First-principles data

Within HSE06 ΔSCF on r2SCAN+rVV10 geometries, a surface Hf atom (bonded to 3 O and 2 F, and to F of the adsorbate; 1.2 Å below the adsorbate-free surface's top heavy atom) beside reacted NF3 (split into NO (with O from the slab, with no bond to the surface) and 3 × F (on Hf)) on fluorinated m-HfO₂(001) with 7.6 bridging F/nm² (coverage 0.95 per nm²) (remark: its lab check passed, but had no case like this; one of several forms of this termination; the surface is metastable, as it has a lower form; other products may be lower; less sure for a transition metal in a compound) is found to have a Hf 4f7/2 core-level shift with respect to the substrate line of 1.07 eV.